Calculations on the gas-phase ion-pair formation e⁻ + Se(SiMe3) → Se⁻ + SiMe3⁺ + e⁻ with ωB97M-V//ωB97X-D3(BJ) (remark: not checked against measurements) yield a thermochemical threshold energy at 0 K of 7.57 eV.
Calculations on the gas-phase dissociative ionization e⁻ + GaH2(NEt2) → GaH(NEt2) + H⁺ + 2 e⁻ with PBE0-D3(BJ)//ωB97X-D3(BJ) (remark: not checked against measurements) yield a thermochemical threshold energy at 0 K of 16.96 eV.
With r²SCAN-D4//ωB97X-D3(BJ), we obtain for the gas-phase electron-impact dissociative ionization e + TeCl(NCO) → Te(NCO)⁺ + Cl + 2e (remark: not checked against measurements) a thermochemical threshold energy at 0 K of 11.19 eV.
Calculations on the gas-phase electron-impact dissociative ionization ScCl3(OH2) + e⁻ → Cl⁺ + ScCl2(OH2) + 2e⁻ with PBE0-D3(BJ)//ωB97X-D3(BJ) (remark: not checked against measurements) yield a thermochemical threshold energy at 0 K of 18.11 eV.
Calculations on the gas-phase dissociative ionization e⁻ + MgCl(OMe) → Mg(OMe) + Cl⁺ + 2 e⁻ with ωB97M-V//ωB97X-D3(BJ) (remark: not checked against measurements) yield a thermochemical threshold energy at 0 K of 17.86 eV.
With CCSD(T)//ωB97X-D3(BJ), we obtain for the gas-phase ion-pair formation e⁻ + MoO2EtCl → MoO2Cl⁻ + C2H5⁺ + e⁻ (remark: not checked against measurements; some of this molecule's thresholds have a large triples correction; a ground state's spin is unsure) a thermochemical threshold energy at 0 K of 8.57 eV.
Calculations on the gas-phase dissociative electron attachment e⁻ + Mo(O)MeCl → MoMeCl⁻ + O with CCSD(T)//ωB97X-D3(BJ) (remark: not checked against measurements; some of this molecule's thresholds have a large triples correction) yield a thermochemical threshold energy at 0 K of 5.21 eV.
With PBE0-D3(BJ)//ωB97X-D3(BJ), we obtain for dissociative electron attachment to gas-phase TiOBr2 yielding TiOBr⁻ + Br (remark: not checked against measurements) a thermochemical threshold energy at 0 K of 2.22 eV.
With ωB97M-V//ωB97X-D3(BJ), we obtain for the gas-phase ion-pair formation e⁻ + ZnEtCl → ZnEt⁺ + Cl⁻ + e⁻ (remark: not checked against measurements) a thermochemical threshold energy at 0 K of 8.05 eV.
Calculations on the ionizing electron–GeH(NH2) collision producing GeH + NH2⁺ + 2e in the gas phase with r²SCAN-D4//ωB97X-D3(BJ) (remark: not checked against measurements) yield a thermochemical threshold energy at 0 K of 14.74 eV.
Calculations on the gas-phase dissociative ionization e⁻ + Rh(MeCp)(CO) → Rh(CO)⁺ + MeCp + 2 e⁻ with r²SCAN-D4//ωB97X-D3(BJ) (remark: not checked against measurements; a ground state's spin is unsure) yield a thermochemical threshold energy at 0 K of 10.98 eV.
Calculations on the gas-phase ion-pair formation e⁻ + GeEt → Ge⁻ + C2H5⁺ + e⁻ with CCSD(T)//ωB97X-D3(BJ) (remark: not checked against measurements) yield a thermochemical threshold energy at 0 K of 9.23 eV.
Calculations on the gas-phase dissociative electron attachment e⁻ + MeOH → CH2OH + H⁻ (parent molecule: methanol) with r²SCAN-D4//ωB97X-D3(BJ) (remark: not checked against measurements) yield a thermochemical threshold energy at 0 K of 3.17 eV.
Calculations on the gas-phase dissociative ionization e⁻ + ReO2(OMe) → ReO2⁺ + OCH3 + 2 e⁻ with CCSD(T)//ωB97X-D3(BJ) (remark: not checked against measurements; some of this molecule's thresholds have a large triples correction; a ground state's spin is unsure) yield a thermochemical threshold energy at 0 K of 14.07 eV.
With CCSD(T)//ωB97X-D3(BJ), we obtain for electron-impact polar dissociation of TiBr gas to Br⁻ + Ti⁺ (remark: not checked against measurements) a thermochemical threshold energy at 0 K of 7.39 eV.
Calculations on the gas-phase ion-pair formation e⁻ + Nb(NtBu)Br2 → NbBr2⁻ + NtBu⁺ (rearranged) + e⁻ with ωB97M-V//ωB97X-D3(BJ) (remark: not checked against measurements; a ground state's spin is unsure) yield a thermochemical threshold energy at 0 K of 9.65 eV.
With ωB97M-V//ωB97X-D3(BJ), we obtain for the gas-phase dissociative electron attachment e⁻ + Ni(CO)(PF3) → Ni(CO)⁻ + PF3 (remark: not checked against measurements) a thermochemical threshold energy at 0 K of 1.15 eV.
Calculations on the gas-phase dissociative ionization e⁻ + MnMe2 → MnMe + CH3⁺ + 2 e⁻ with B2GP-PLYP-D3(BJ)//ωB97X-D3(BJ) (remark: not checked against measurements; a ground state's spin is unsure) yield a thermochemical threshold energy at 0 K of 12.47 eV.
With PBE0-D3(BJ)//ωB97X-D3(BJ), we obtain for H⁻ production by DEA to gas-phase CH2Cl with CHCl as the neutral fragment (remark: not checked against measurements; a ground state's spin is unsure) a thermochemical threshold energy at 0 K of 3.92 eV.
With B2GP-PLYP-D3(BJ)//ωB97X-D3(BJ), we obtain for the gas-phase dissociative ionization e⁻ + SiMe3(OtBu) → SiMe3⁺ + OtBu + 2 e⁻ (remark: not checked against measurements) a thermochemical threshold energy at 0 K of 11.25 eV.
With ωB97M-V//ωB97X-D3(BJ), we obtain for the gas-phase ion-pair formation e⁻ + Zr(OMe)4 → Zr(OMe)3⁺ + OCH3⁻ + e⁻ (remark: not checked against measurements) a thermochemical threshold energy at 0 K of 9.23 eV.
With B2GP-PLYP-D3(BJ)//ωB97X-D3(BJ), we obtain for the gas-phase ion-pair formation e⁻ + CuCl(PH3) → CuCl⁻ + PH3⁺ + e⁻ (remark: not checked against measurements) a thermochemical threshold energy at 0 K of 10.23 eV.
With PBE0-D3(BJ)//ωB97X-D3(BJ), we obtain for the gas-phase dissociative electron attachment e⁻ + MeSH → CH2SH + H⁻ (parent molecule: methanethiol) (remark: not checked against measurements) a thermochemical threshold energy at 0 K of 3.28 eV.
With CCSD(T)//ωB97X-D3(BJ), we obtain for H⁻ production by DEA to gas-phase TiH2Cl with TiHCl as the neutral fragment (remark: not checked against measurements) a thermochemical threshold energy at 0 K of 1.90 eV.